LDA run on 4H diamond (C) finished: lowest optical phonon at the zone centre (negative if imaginary) = 391.6 cm⁻¹
LDA run on trigonal VTaN2 (P-3m1) (remark: doubtful: it includes the strain energy of another functional's geometry) finished: energy of formation = -1.6 eV per atom
PBE+D3(BJ) run on InBP2 (R3m) (remark: doubtful: the gap is so narrow that the bands may be crossed or inverted) finished: calculated smallest direct gap = 0.198 eV
LAK run on monoclinic ScYN2 (Cm) finished: hole mass (harmonic mean over directions) = 0.385 m_e
r2SCAN run on In2NP (P-6m2) (remark: doubtful: it includes the strain energy of another functional's geometry) finished: energy of formation = 0.6 eV per atom
r2SCAN run on β-Si3N4, -3% uniaxial strain along [1-100] finished: hole mass (harmonic mean over directions) = 0.988 m_e, energy relative to the unstrained cell = 9.848 meV/atom, uniaxial stress, positive in tension = -9.870 GPa
PBE run on PbZnTe2 (I4/mcm), at 4 GPa finished: change in volume = -7.902 %
LDA run on hexagonal MoWSe2Te2 (P-6m2), -1.2% biaxial strain in the (0001) plane finished: energy relative to the unstrained cell = 4.188 meV/atom, mean in-plane stress, positive in tension = -2.578 GPa
PBEsol run on orthorhombic BAl3As4 (Amm2) finished: density = 3.962 g/cm³, mean distance to the nearest neighbour = 2.276 Å, lattice constant a = 3.846 Å, lattice constant b = 7.748 Å, lattice constant c = 11.01 Å, mean distance from the B site to its 4 nearest neighbours = 2.205 Å
WC run on HfSi2O6 (C222), -0.8% biaxial strain in the (100) plane finished: mean electron mass = 0.56 electron masses
PBE run on MoNi (P4/mmm) finished: elastic constant C13 = 195.8 GPa, elastic constant C33 = 289.9 GPa, elastic constant C44 = 139.3 GPa, Poisson's ratio (Hill average) = 0.335, longitudinal speed of sound in a polycrystal = 6.014 km/s, transverse speed of sound in a polycrystal = 2.997 km/s
r2SCAN run on tetragonal Co2Rb6O5 (P4_2/mnm) finished: largest spin moment on one atom = 2.460 μB
HSE06@PBE run on tetragonal rutile SnO2, +1% biaxial strain in the (001) plane finished: calculated band gap = 2.6 eV [measured: SnO2 (P42/mnm): band gap 3.7 eV (n-type)]
PBEsol run on ZrHf2S2Se4, 2D sheet, +0.75% uniaxial strain in its plane, at right angles to a shortest lattice vector (remark: doubtful) finished: mean electron mass = 0.35 electron masses
PBEsol run on orthorhombic SnHfO4 (Cmmm) finished: lowest optical phonon at the zone centre (negative if imaginary) = 119.2 cm⁻¹, mean electronic relative permittivity = 4.523
PET-OMAD-S (machine-learned potential) run on NaLiSc2Se4 (P4/mmm) finished: volume = 20 Å³ per atom